First-principles data

HfZrGe₂O₈ (I-4m2); MACE-MPA-0 (machine-learned potential); polycrystalline transverse sound velocity: 3.506 km s⁻¹; Debye temperature Θ_D from the average sound velocity: 510.4 K
MgSiAsP (I2₁2₁2₁); PET-OMAD-S (machine-learned potential); polycrystalline transverse sound velocity: 3.026 km s⁻¹; Debye temperature Θ_D from the average sound velocity: 360.1 K